Computed values

crystal  symmetry  method  formation energy [eV/atom]
ReNi<sub>2</sub>Os  Cmcm  DFT-r2SCAN  0.1